| Crystal | Case | Method | Remark | Cluster binding energy per atom vs. separated adatoms on the surface (positive = bound) [eV] | Formation energy per atom with respect to bulk metal [eV] | Binding energy per atom relative to free atoms (positive = bound) [eV] | Energy cost of dividing into two surface-bound clusters with 3 and 3 atoms [eV] |
|---|---|---|---|---|---|---|---|
| a 6-atom Mo cluster on monolayer MoS2 | lowest form found, unreacted with the surface | r2SCAN+rVV10 | this method missed its lab check | 2.28 | 2.55 | 3.44 | 5.25 |